Compound, System, Theory, Remark, Result
sulfur–calcium neutral-atom pair in isolation, lowest-energy spin-unrestricted solution found, scalar-relativistic r2SCAN, -, excess of α over β electrons at an interatomic distance of 0.15 Å 2; excess of α over β electrons at an interatomic distance of 0.2 Å 2; excess of α over β electrons at an interatomic distance of 0.25 Å 2; excess of α over β electrons at an interatomic distance of 0.3 Å 2; excess of α over β electrons at an interatomic distance of 0.35 Å 2; excess of α over β electrons at an interatomic distance of 0.4 Å 2
C at the coincidence interface of Rh(111) with N-terminated TiN(111), "one solute atom per 1.00 nm², matched at 16:13 surface cells, rotated by 13.9°, TiN strained by -0.4% and -0.4%", DFT (PBEsol), "the same calculation in r2SCAN missed its lab check; an idealized interface, with no sites tried inside the TiN", "solute-induced change in the work of separation per solute atom in the Rice-Wang model, solute on the Rh side after fracture (negative = embrittling) -0.59 eV"
HfO₂ in the polar orthorhombic Pca2_1 structure with V replacing 12.5% of the cations and 3.12% of the cation sites left empty for charge compensation, "fully relaxed, one Hf₂₇V₄O₆₄ special quasirandom structure (SQS), single-domain, x_1 along the long axis and x_3 along P, with P referenced to fluorite", hybrid DFT (HSE06), not checked against measurements, "piezoelectric strain constant d33 -6.6 pm/V; piezoelectric strain constant d31 -20.9 pm/V; piezoelectric strain constant d32 -1.4 pm/V; piezoelectric strain constant d15 -11.6 pm/V; piezoelectric strain constant d24 6.2 pm/V; effective thin-film piezoelectric constant d33,f, clamped in plane, along c -7.53 pm/V"
5-cation-layer free-standing (111) slab of cubic P-43m HfO₂, 4 H₂O adsorbed on each surface per 44 Å² cell, PBEsol on r2SCAN+rVV10 geometries, "not checked against measurements; the film left that phase as it relaxed, and what it became depends on the search", "slab energy in excess of the bulk crystal and free H₂O at 0 K, divided by the total area of both surfaces -0.478 J/m^2; energy with respect to the bulk monoclinic (P21/c) phase and isolated H₂O at 0 K 23.3 meV per cation"
a free-standing (001) film of 6 cation layers cut from polar orthorhombic (Pca21) HfO2, "polar axis c, 1×2 cell, with 2 × (OH⁻ added on the positive face and H⁺ added on the negative face), doped with 1 Nb for Hf and 1 N for O per 52 Å² cell, dopants in the outermost cation layer at the polarization's negative face", r2SCAN+rVV10, not checked against measurements; sensitive to the arrangement of H, ΔE_vac(doped) − ΔE_vac(undoped) with ΔE_vac taken as positive minus negative polar face -1.30 eV
gaseous SbOF2⁺, cation of: difluorooxoantimony, ωB97M-V//ωB97X-D3(BJ), a ground state's spin is unsure, lowest-energy spin multiplicity 3
Al(CH₃)₂Cl₂* + RuCl(CO)₃* → Ru(CH₃)Cl(CO)₃* + Al(CH₃)Cl₂* step on the (100) surface of RuAl with Al termination, -, r2SCAN+rVV10//rev-vdW-DF2, the same calculation in rev-vdW-DF2 missed its lab check, "E_TS − E_IS, with the reactants adsorbed separately as the initial state 2.15 eV"
C2 adsorbate on the Al/Ir-terminated IrAl(110) facet, -, optB88-vdW//rev-vdW-DF2, the same calculation in rev-vdW-DF2 missed its lab check, formation energy referenced to gas-phase CH₄ and H₂ 3.53 eV